Computed values

MnTa₂S₄Se₂ in #156 by PBEsol+DMFT (remark: not the ground state) => largest lasting moment of a d shell in the paramagnet 2.700 μB, largest instantaneous moment of a d shell 3.061 μB
PdNiIn₄ in #69, neutral Niᵢ defect, 24-site supercell by PBEsol+DMFT => largest lasting moment of a d shell in the paramagnet 0.047 μB, largest instantaneous moment of a d shell 0.954 μB
NiAlS₂ in #122 by PBEsol+DMFT => largest lasting moment of a d shell in the paramagnet 0.926 μB, largest instantaneous moment of a d shell 1.038 μB
TlNiGaF₆ in #149, neutral V_F defect, 27-site supercell by PBEsol+DMFT => largest lasting moment of a d shell in the paramagnet 1.942 μB, largest instantaneous moment of a d shell 1.957 μB
Ru₂Ni in #63, (001) face, film thickness 4.2 Å by PBEsol+DMFT => largest lasting moment of a d shell in the paramagnet 0.234 μB, largest instantaneous moment of a d shell 1.625 μB, mass enhancement of the quasiparticles 1.483
MnCo₅ in #123 by PBEsol+DMFT => largest lasting moment of a d shell in the paramagnet 0.887 μB, largest instantaneous moment of a d shell 2.250 μB, mass enhancement of the quasiparticles 1.973
TiNbCo₅Al in #123, neutral V_Al defect, 32-site supercell by PBEsol+DMFT => largest lasting moment of a d shell in the paramagnet 0.555 μB, largest instantaneous moment of a d shell 1.738 μB
Zr5RuFe4 in P4/mmm, (101) surface, 6.2 Å film by PBEsol+DMFT => largest lasting moment of a d shell in the paramagnet 2.383 μB, largest instantaneous moment of a d shell 2.633 μB
Nb₄VRu in #123, Pt_Ru defect, site fraction 1/4 by PBEsol+DMFT => largest lasting moment of a d shell in the paramagnet 0.307 μB, largest instantaneous moment of a d shell 1.879 μB
CoCu2Al2 in I4mm, (110) surface, 4.2 Å film by PBEsol+DMFT => largest lasting moment of a d shell in the paramagnet 0.842 μB, largest instantaneous moment of a d shell 1.531 μB, mass enhancement of the quasiparticles 2.389
Mn₃GaVSe₈ in #160, neutral Vac_Se defect (next to 3 Mn), 26-site supercell by PBEsol+DMFT => largest lasting moment of a d shell in the paramagnet 3.348 μB, largest instantaneous moment of a d shell 3.537 μB
Ta₃Nb₂CrC₆ in #156, Mn_Cr defect, site fraction 1/4 by PBEsol+DMFT => largest lasting moment of a d shell in the paramagnet 1.682 μB, largest instantaneous moment of a d shell 2.405 μB